ordered Hf0.5Zr0.5Mo in Fm-3m, cubic, lattice parameters set to HfTaMo2 values
functional: MGGAC
mean Fermi velocity: 4.586 10⁵ m/s

Ca3Sn in Pm-3m, cubic
functional: PBEsol+D3(BJ)
remark: doubtful
mean Fermi velocity: 2.082 10⁵ m/s

Ba2IrCu in R3m, rhombohedral
functional: r²SCAN+SOC
remark: doubtful
mean Fermi velocity: 2.459 10⁵ m/s

YIr in P63/mmc, hexagonal, lattice parameters set to LaIr values
functional: PBEsol+U
mean Fermi velocity: 3.038 10⁵ m/s

B2 PdCu in Pm-3m, cubic
functional: r2SCAN
mean Fermi velocity: 3.302 10⁵ m/s
shear modulus (Hill average): 52.38 GPa
Young's modulus (Hill average): 142.8 GPa
elastic constant C11: 200.8 GPa
elastic constant C12: 161.5 GPa
elastic constant C44: 98.48 GPa

L12 PtPd3, -1% biaxial strain parallel to (001)
functional: r2SCAN
remark: doubtful
mean Fermi velocity: 2.615 10⁵ m/s

Pd2AgSn in P4/mmm, on the lattice of Au2AgSn
functional: WC
remark: doubtful
mean Fermi velocity: 6.770 10⁵ m/s

Ca2LaSc in P4mm, tetragonal
functional: r2SCAN
remark: doubtful
mean Fermi velocity: 1.633 10⁵ m/s

ZrRuZn2 in P4/mmm, tetragonal, lattice parameters set to ZrRuAu2 values
functional: PBEsol
remark: doubtful
mean Fermi velocity: 4.245 10⁵ m/s

CaLaCoCu in Amm2, orthorhombic
functional: HSE06
remark: doubtful
mean Fermi velocity: 3.886 10⁵ m/s

ordered Ti0.25Zr0.75 in Pmm2, orthorhombic
functional: WC
remark: doubtful
mean Fermi velocity: 2.482 10⁵ m/s

TaAgCo2 in P4/mmm, tetragonal
functional: OFR2
remark: doubtful
mean Fermi velocity: 2.385 10⁵ m/s